Calculated properties

At the DFT-r2SCAN level, SrLa3In2 (Pmm2) shows a shear modulus G of 21.2 GPa, an elastic modulus (E) of 53.8 GPa, a Poisson ratio of 0.27, a D_calc of 5.98 g/cm3, a modulus of hydrostatic compression of 38.2 GPa and a Ranganathan–Ostoja-Starzewski anisotropy index of 0.22.